First-principles data

a-InGaZnO4 (cooling rate 270 K/ps), In atom (neighbours O at 2.05, 2.06, 2.08 and 2.08 Å; nearest metal Zn at 3.00 Å; 2.4 Å from the defect) at an O vacancy (charge +2; the missing O was bonded to 1 In and 2 Zn; nearest metals Zn at 1.9 Å, Zn at 2.3 Å, In at 2.4 Å, Zn at 3.3 Å and In at 3.3 Å) / HSE06 ΔSCF on r²SCAN geometries (remark: not checked against measurements; a learned potential made the glass; without the cell's charged background, about 0.2 eV higher per unit of positive charge) / core-level In 3d binding-energy shift (relative to its element's mean in the defect-free film): 0.88 eV